We ran transition-state theory on r²SCAN+rVV10 on the reaction O-H* + RuO4 → O-RuO3(OH)* on methyl-terminated amorphous SiO2 with residual OH (2.8 Si-CH3 and 1.4 OH per nm²), a model of SiOCH (supercell area 1.45 nm², p_gas = 10 Pa) (remark: this method missed its lab check on sticking probabilities; a lower, reacted state exists; one patch of a glass that a learned potential made; the product can fall back, so it assumes a further step that takes 1 s; the slab may have a lower form; with estimated vibrations) and found that its log10(net TOF / s⁻¹) at 150 °C, without competing reactions is -20.7, its log10(net TOF / s⁻¹) at 250 °C, without competing reactions is -19.2, its log10(net TOF / s⁻¹) at 350 °C, without competing reactions is -18.2 and its log10(net TOF / s⁻¹) at 450 °C, without competing reactions is -17.4.